Ca2 Ir1 La2 Ru3 Sn4 (space group Fmm2, #42) by r2SCAN → mean distance from Ir to its 4 nearest neighbours 2.710 Å
Sr2IrRuFe2Ge4 (space group C222) by r2SCAN → mean distance from Ir to its 4 nearest neighbours 2.475 Å